DFT results

AlZn₃PS₃ [R3m]
functional: DFT (r2SCAN)
magnetic moment: 0.00 Bohr magnetons per atom

TaSr₂O₃N [Immm]
functional: hybrid DFT (HSE06)
magnetic moment: 0.00 Bohr magnetons per atom